Computed values

O-precovered Ru(0001) (0.25 ML, hcp sites, 2×2), surface Ru atom (bonded to O and 9 Ru, and to Cl of the adsorbate; 1.1 Å below the adsorbate-free surface's top heavy atom) beside reacted SiMe3Cl (split into C3H9Si (on O) and Cl (on Ru)), adsorption density 0.99 nm⁻²; PBEsol ΔSCF on r2SCAN+rVV10 geometries (remark: its lab check passed, but had no case like this; other products may be lower); core-level Ru 3d5/2 binding energy (from the Fermi level, calibrated to one measured line): 280.05 eV; core-level Ru 3d5/2 binding-energy shift (relative to the substrate's own line): 0.06 eV
clean RuAl(110) surface, surface Ru atom (bonded to H, 6 Al and 4 Ru, and to Si of the adsorbate; 0.1 Å above the adsorbate-free surface's top heavy atom; one of 2 alike) beside reacted SiH3Cl (split into SiH (on Ru), 2 × H (on Ru) and Cl (on Al and Ru)), adsorption density 1.00 nm⁻²; r2SCAN ΔSCF on r2SCAN+rVV10 geometries (remark: its lab check passed, but had no case like this; its calibration, in a metal, may not carry over; other products may be lower); core-level Ru 3d5/2 binding energy (from the Fermi level, calibrated to one measured line): 279.05 eV